(0001)-oriented AlN with three-quarters of a monolayer of fluorine atoms, referenced to the topmost aluminum layer, C atom (bonded to 3 H and C; C-C 1.55 Å) of intact adsorbed ZnEt2, adsorbed at an areal density of 1.00/nm² by r²SCAN on r²SCAN+rVV10 geometries (remark: the slab has an unscreened polarization field; at best metastable, as a reacted form is lower; a bond of the surface opens) -> Bader charge of C (ground state) -0.16 e, Bader charge of C (with the core hole, counting its charge) -1.19 e, adsorbate's gain of Bader electrons with the core hole (which overstates the charge transfer) 0.17
F migration toward the Si/Ti-terminated (210) face of TiSi from just beneath it, axes b < c < a, the most weakly bound atom of an adsorbed layer of 5.1 F atoms/nm² (5 per cell), with the others left on the surface, from its most stable site 2.15 to 4.3 Å deep to that up to 2.15 Å deep by BEEF-vdW + harmonic transition-state theory on rescaled rev-vdW-DF2 geometries and vibrations (remark: not checked against measurements) -> log10 of the rate constant in s⁻¹ (200 °C) 3.8, log10 of the rate constant in s⁻¹ (300 °C) 5.4, log10 of the rate constant in s⁻¹ (400 °C) 6.5
[Sn(H3SiO4)(OH)(H2O)2](aq), seesaw, singlet, ligand bound by 1 O, protonated at O ×3; ligand, in any protonation state: silicate by B3LYP-D4/C-PCM with no outer waters -> bond length from Sn to the ligand's O 2.124 Å, bond length from Sn to hydroxide 2.126 Å, shortest bond length from Sn to water 2.561 Å, longest bond length from Sn to water 2.626 Å
saddle point for the gas-phase Si(OCH3)4 + N2H4 → Si(NHNH2)(OCH3)3 + CH3OH protonolysis reaction, via the spin-singlet route by ωB97X-D3(BJ) -> H-O distance (forming bond) 1.21 Å, H-O Mayer bond order (forming bond) 0.46